Calculated properties

Crystal & Symmetry & System & Functional & Remark & Average volume per atom [Å³/atom] \\
\hline
CdHg2Zn2Se5 & R3m & +3.6% biaxial strain in the (0001) plane & Stillinger-Weber (force field) & - & 27 \\
SbTe2 & C2/m & - & rVV10 & - & 35 \\
rhombohedral AgTaCl$_{6}$ & #148 & pressure: 1.5 GPa & r2SCAN & - & 24 \\
Cs2K2Cd4AsP3 & Cm & at 0.5 GPa & r2SCAN & - & 30 \\
orthorhombic Zr$_{5}$Ga & #65 & - & PBEsol & - & 21 \\
trigonal In$_{2}$Ga$_{2}$PAs$_{3}$ & #156 & - & HSE06 & - & 25 \\
LaMnSi3 & I4mm & - & mBEEF & - & 17 \\
hexagonal Co$_{4}$PtNi & #191 & pressure: 3 GPa & r2SCAN+rVV10 & - & 11 \\
rhombohedral MgSc$_{2}$HfO$_{6}$ & #148 & - & MACE-MPA-0 (machine-learned potential) & - & 12 \\
orthorhombic Sn$_{3}$GeC$_{4}$ & #38 & - & PBEsol & - & 16 \\
monoclinic CdSbCl & #11 & - & SCAN+rVV10 & doubtful: this method may have relaxed the cell to another structure than the given one & 29 \\
tetragonal LaY$_{3}$O$_{4}$Br$_{2}$I$_{2}$ & #107 & - & LDA & - & 21 \\
Ta10AgAu & C2/m & - & r2SCAN & - & 18 \\
tetragonal Mg$_{2}$GeSiP$_{4}$ & #82 & - & HSE06 & - & 21 \\
rhombohedral Al$_{7}$P$_{4}$Sb$_{3}$ & #160 & - & r2SCAN & - & 24 \\
tetragonal HfTiZn$_{2}$ & #99 & - & OFR2 & - & 16 \\